DFT results

According to r2SCAN+rVV10, MgIn5Te8 (space group C2, #5) has a N(E_F) with SOC of 0.29 per eV per atom.